Calculated properties

a-SiO2 with OH coverage of 4.1 nm⁻², V atom (in C3H7O2V; bonded to 2 O, and to 2 O of the surface) of the adsorbed product of the step O-H* + O-VO(OiPr)2* → (O)2VO(OiPr)* + iPrOH (earlier: VO(OiPr)3 binds at O-H and loses OiPr as iPrOH), surface concentration Γ = 0.69 nm⁻² by r2SCAN ΔSCF on r2SCAN+rVV10 geometries (remark: its lab check passed, but had no case like this; one small patch, and a learned potential made the glass; the surface is metastable, as it has a lower form; its calibration, in a metal, may not carry over; the product may have lower forms; less sure, as electrons probably drifted into a level that the hole pulls down; less sure for a transition metal in a compound) → core-level V 2p3/2 binding energy (from the vacuum level of the adsorbate-free surface, calibrated to one measured line) 523.54 eV
Si2H6-adsorbed hydroxylated m-HfO2 (001) surface, 7.6 bridging OH groups/nm², 0.95 intact molecules per nm² by r2SCAN+rVV10 → vacuum level shift on adsorption -0.06 eV
CeO2 (Fm-3m), fluorite-type structure, in shear on (001) along [100], other stresses relaxed by r2SCAN → distance between the Ce-O neighbours that the load stretches most (at 17.5% shear strain) 2.509 Å, distance between the Ce-O neighbours that the load stretches most (at 21% shear strain) 2.547 Å, distance between the Ce-O neighbours that the load stretches most (at 24.5% shear strain) 2.587 Å
reaction Ru(cymene)(chd)* → Ru(cyclo[CH2CHCHCHCHCH])(cymene)* + H* on Ru(10-15) precovered with 5.9 O per nm², 1.69 nm² cell, chd: 1,3-cyclohexadiene, cymene: p-cymene by harmonic transition-state theory on RPBE//rev-vdW-DF2 (remark: the layer rearranges into a higher form than its reference, and a lower one may exist; an adsorbate's ring lies on the surface, and has nearly left its metal; an adsorbed state may be short-lived; it may split as it lands; the barrier may be far too high, as the path may not begin at the reactant's lowest pose; the search may have missed a lower arrangement of the layer; may be too fast, as any rise to the separated fragments isn't counted; the reactant is unbound in this method, so this means little) → log10 of the forward rate constant in s⁻¹ (200 °C) 9.5, log10 of the forward rate constant in s⁻¹ (300 °C) 10.3, log10 of the forward rate constant in s⁻¹ (400 °C) 10.8
4H-SiC (P63mc), Al–Al defect pair (AlSi–AlSi), 4H polytype, charge -1, spin 1/2, on the hexagonal site of Si and the hexagonal site of Si, about Cs symmetry, nucleus: C with 2 Si at 1.83 to 1.84 Å and 2 Al at 2.00 Å, with the most spin by DD-PBE0 on HSE06 geometries → isotropic ¹³C hyperfine coupling a 20.1 MHz, axial ¹³C hyperfine coupling b (A∥ = a + 2b) 31.2 MHz, net spin on the atom (in its Voronoi cell) 0.316 electrons
diamond cubic Si, C–Sn defect pair (C_{i}–Sn_{Si}), spin-polarized, total moment 1 μB at charge state +1 and 0 μB at charge state 0 by r2SCAN (remark: such barriers missed their lab check, and real ones can be far lower) → Marcus capture barrier (electron capture at charge +1) 0.92 eV, Marcus capture barrier (hole capture at charge 0) 0.01 eV
α-aluminium oxide (R3̄c), Bi substituting for Al, total spin moment of 0 μB in the 0 charge state and 1 μB in the -1 charge state by DD-r2SCAN (remark: such values missed their lab check) → relaxation energy (charge 0, from the geometry of charge -1) 1.64 eV, Huang Rhys factor (charge 0, from the geometry of charge -1) 47, effective phonon energy (charge 0, along the 0/-1 configuration coordinate) 29 meV, relaxation energy (charge -1, from the geometry of charge 0) 1.73 eV, Huang Rhys factor (charge -1, from the geometry of charge 0) 56, effective phonon energy (charge -1, along the 0/-1 configuration coordinate) 26 meV
β-Si3N4(0001) bearing 6.0 NH2 groups and 6.0 NH groups per nm², reaction N-H* + Hf(OMe)4 → N-Hf(OMe)3* + MeOH (first ligand exchange), 1.50 nm² surface cell by HSE06-D3(BJ)//r2SCAN+rVV10 (remark: r2SCAN+rVV10 missed its lab check on barriers; the path ends above the lowest product, and the step's own rise may be far lower) → overall barrier (largest rise from any state to a later one, desorption included) 1.20 eV
substitutional Sn on the Nb site in amorphous Ni60Nb40, arithmetic mean over sites by RPBE on r2SCAN geometries (remark: not checked against measurements; a learned potential made the glass; only 1 site gave a value; sites were chosen for an easy hop of the host's atom) → binding energy to a neighbouring Nb vacancy (positive if they attract) 0.00 eV
wurtzite GaN (P63mc), vacancy–O defect pair (VN–ON), spin-polarized, total moment 1 μB at charge state +1 and 0 μB at charge state 0 by DD-r2SCAN → transition level above valence band (+1/0) 2.83 eV, transition level below conduction band (+1/0) 0.86 eV
amorphous 3:2:1 indium-gallium-zinc oxide, O atom (bonded to 1 In and 2 Ga at 1.89 to 2.14 Å), sample 3, generated by quenching, no defect introduced by r2SCAN (remark: such values missed their lab check; a learned potential made the glass) → quadrupole coupling C_Q of ¹⁷O 4.27 MHz, field-gradient asymmetry η 0.21
cleavage of the Si–O bond in Si(OH)3-OH by aqueous H3PO4, plus 6 explicit H2O, etchant conc. 1 M, proceeding associatively by ωB97M-V/SMD//B3LYP-D4 (remark: this method missed its lab check) → electronic energy of the reactant complex relative to the separated reactants -47.9 kJ/mol, electronic energy of the first transition state relative to the separated reactants (Si-O forms) -8.2 kJ/mol, electronic energy of the first intermediate relative to the separated reactants (adduct) -22.3 kJ/mol, electronic energy of the second transition state relative to the separated reactants (H transfer) -4.3 kJ/mol, electronic energy of the second intermediate relative to the separated reactants (adduct) -23.4 kJ/mol, electronic energy of the third transition state relative to the separated reactants (Si-O breaks) -16.9 kJ/mol